{"compound": "Sc2AlN3", "space_group": "Immm, no. 71", "method": "GGA-PBE", "formation energy [eV per atom]": -1.58}
{"compound": "BiSb3SeTe5", "space_group": "Cm, no. 8", "system": "neutral Te vacancy (site 2 of 5), 30-atom supercell, referenced to the pure elements", "method": "PBE+D3(BJ)", "formation energy [eV]": 1.65}
{"compound": "hafnium disulfide", "system": "substitutional I impurity at the S site in a sheet, substituted fraction x = 1/24", "method": "GGA-PBE", "remark": "doubtful", "net spin moment of the cell [μB]": 0.248, "largest spin moment on one atom [μB]": 0.013}
{"compound": "HfZrS2Se2", "space_group": "Cm, no. 8", "method": "r2SCAN+D3(BJ)", "remark": "doubtful", "electron effective mass [electron masses]": 0.59}